TiVSn2O8 [Immm] | r²SCAN+D3(BJ)-ATM (remark: doubtful: the cell and its end members may not have kept one structure) | ΔE$_{mix}$ vs. Cmmm VSnO$_4$ and Cmmm TiSnO$_4$ 6.315 meV per atom